DFT results

* NbAg (space group P4/nmm): MS2 calculated bandgap 0.00 eV
* GeSiS2Se2 (space group C2), +1% uniaxial strain along [001]: PW91 calculated bandgap 1.60 eV
* InBAsSb (space group Pm): SevenNet-0 (machine-learned potential) compression modulus 22 GPa
* Al$_8$Te$_3$Se$_3$S$_2$ (space group Pm): PET-OMAD-S+D3(BJ) (machine-learned potential) V/N 24.6 Å^3/atom
* ordered Hf$_{0.5}$Zr$_{0.5}$S$_2$, 2D slab: DFT-LDA directionally averaged hole effective mass (harmonic mean) 0.233 m0
* CoO2, sheet: WC calculated bandgap 0.00 eV
* ScTaH$_2$ (space group Pmmm): GGA-PBE formation enthalpy -0.28 eV/atom
* W$_2$VS$_5$Se, 2D slab: GGA-PBE (remark: doubtful) work function Φ 5.70 eV
* PtCu$_3$ (space group C2/m), biaxially strained by -2.25% in the (100) plane, cell otherwise fixed: MEAM (force field) energy relative to the unstrained structure 16.92 meV per atom, average in-plane stress (tensile positive) -10.11 GPa
* GeSi$_2$ (space group Imm2): PET-OMAD-S (machine-learned potential) (remark: without LO-TO splitting) highest phonon wavenumber at q = 0 (without LO–TO splitting) 475 cm-1
* BeZnSe2 (space group P3m1): GGA-PBEsol mass density 4.911 g/cm^3, average nearest-neighbor distance 2.284 Å, cell parameter a 3.798 Å, unit-cell parameter c 6.290 Å, average of the 4 shortest interatomic distances from the Be site 2.278 Å
* vacancy-ordered double perovskite Rb$_2$MoCl$_6$: GGA-PBE magnetization M 0.22 μB per atom
* Y$_2$Sc$_5$GaN$_8$ (space group P4/mmm), biaxially strained by +2% in the (001) plane, cell otherwise fixed: HSE calculated minimum vertical band gap 1.182 eV
* ordered Ge$_{0.5}$Si$_{0.5}$C (space group P3m1): MACE-MPA-0 (machine-learned potential) (remark: doubtful: it relaxed to a cell whose proportions differ from the given one's by over 8%) formation enthalpy 0.57 eV/atom
* ilmenite-type sodium niobate, -2% uniaxial strain parallel to [11$\bar{2}$0]: PET-OMat-S (machine-learned potential) energy relative to the unstrained structure 2.244 meV per atom, uniaxial stress (tension positive) -2.600 GPa
* NiAs-type titanium monosulfide: r²SCAN (remark: without LO-TO splitting) highest phonon wavenumber at q = 0 (without LO–TO splitting) 346 cm-1